Simulation summary

r2SCAN + a Boltzmann size-effect model gives monoclinic Al1 Au1 (P21/m) ((110) single crystal, in-plane transport perpendicular to [001], fully diffuse surface scattering (p = 0)) (remark: not checked against measurements; its bulk resistivity comes from a calculation that missed its lab check) a thin-film resistivity at 295 K (5 nm thick) of 40.6 μΩ cm, a thin-film resistivity at 295 K (10 nm thick) of 29.0 μΩ cm and a thin-film resistivity at 295 K (20 nm thick) of 23.0 μΩ cm.
r2SCAN gives an O atom (bonded to 4 Ga; 3.82 Å from the defect) at interstitial H (charge -1; as a hydroxyl; nearest metals Ga at 2.3 Å, Ga at 2.5 Å, Ga at 2.6 Å, Ga at 2.9 Å and Ga at 3.2 Å) in Ga2O3 (amorphous) (remark: such values missed their lab check; a learned potential made the glass; metals trap two of the electrons, and in HSE06 such forms are almost never as stable as charge +1; includes a lasting rearrangement of the glass) a quadrupole coupling C_Q of ¹⁷O of 2.70 MHz and a field-gradient asymmetry η of 0.36.
r2SCAN ΔSCF on r2SCAN+rVV10 geometries gives a surface Zn atom (bonded to 3 O, and to Cl of the adsorbate; 1.6 Å below the adsorbate-free surface's top heavy atom) beside intact adsorbed AlMe2Cl on bare non-crystalline InGaZnO4 (surface concentration Γ = 0.86 nm⁻²) (remark: its lab check passed, but had no case like this; one small patch, and a learned potential made the glass; its calibration, in a metal, may not carry over; at best metastable, as a reacted form is lower) a core-level Zn 2p3/2 binding energy (from the vacuum level of the adsorbate-free surface, calibrated to one measured line) of 1027.52 eV.
transition-state theory on RPBE//r2SCAN+rVV10 predicts that the etch step *Ag + *Cl → AgCl(g) (the Ag is an adatom, and takes Cl from the terrace) on (111) surface of silver carrying 0.9 Cl per nm² on the terrace (1.15 nm² surface cell) (remark: not checked against measurements; the products lie above the transition state; the saddle may be that of another motion) has a log10 of the rate constant of crossing the barrier in s⁻¹ (25 °C) of 11.5, a log10 of the rate constant of crossing the barrier in s⁻¹ (250 °C) of 11.8 and a log10 of the rate constant of crossing the barrier in s⁻¹ (600 °C) of 12.0.
DD-PBE0 gives nitrogen substituting for oxygen in amorphous gallium zinc oxide with Ga:Zn = 1:5 (O site originally coordinated by Ga (1.81 Å) and two Zn (1.86, 1.92 Å), E_F at the CBM, referenced to ½N2 and ½O2) (remark: a learned potential made the glass; not checked against measurements, and a related check on crystals missed; one site in one model; includes a lasting rearrangement of the glass) a formation energy (charge +1) of 5.46 eV.
ωB97M-V//ωB97X-D3(BJ) predicts that gaseous InCl3(NCMe) (name: (acetonitrile)trichloroindium) (remark: not checked against measurements) has a vertical ionization energy of 10.85 eV, an adiabatic ionization energy of 9.83 eV, an adiabatic electron affinity (the anion is in loosely held pieces) of 1.99 eV and an anion vertical detachment energy (the anion is in loosely held pieces) of 3.98 eV.
optB88-vdW//r2SCAN+rVV10 predicts that the reaction C4H7O2* + H* → nPrCOOH at a full inhibitor layer of butanoic acid (bound by nPrCOOH + OH* → C4H7O2* + H2O; 0.7 per nm²) on methylated a-SiO2 slab modeling SiOCH, bearing 2.8 Si-CH3 groups and 1.4 OH groups per nm² (1.45 nm² supercell) (remark: r2SCAN+rVV10 missed its lab check on layers' densities and losses; one patch of a glass that a learned potential made; the products lie above the transition state; the saddle may be that of another motion; the slab may have a lower form) has an activation barrier of 0.63 eV.
rev-vdW-DF2 on r2SCAN+rVV10 geometries gives one H2 molecule in BPSG with an atomic ratio B:P:Si = 3:2:14 (modeled as Si28B6P4O75) (one cell's bottleneck, 7 Si/1 B/3 P/11 O ring, center 2.42 Å from nearest pristine-glass atom, min. contact 2.25 Å (H–O)) (remark: not checked against measurements; the glass is a bond-switching model) a barrier to permeation (highest point of the easiest path through the glass, relative to the free gas) of 0.16 eV and a barrier to diffusion (highest point of the easiest path through the glass, relative to the lowest site) of 0.30 eV.